Computed values

Compound  Symmetry  measured  Theory  Calculated band gap [eV]
rhombohedral sodium metaniobate  R3c, no. 161  NaNbO3 (Pbcm): band gap = 3.4 eV (approximate typical value)  HSE06+D3  4.37